Crystal & System & Theory & Effective coordination number of Ti & Mean bond length of Ti [Å] & Effective coordination number of Hf & Mean bond length of Hf [Å] & Effective coordination number of Zr & Mean bond length of Zr [Å] \\
\hline
polar Pca2₁ phase of Hf$_{0.5}$Zr$_{0.5}$O$_2$ with 6.25 cat.% Ti & epitaxially strained to the (111) plane of the polar phase at +2% biaxial strain, in its own lowest-energy orientation, single Hf$_{15}$Zr$_{15}$Ti$_2$O$_{64}$ SQS & r²SCAN+rVV10 & 5.5 & 1.985 & 6.5 & 2.133 & 6.6 & 2.149 \\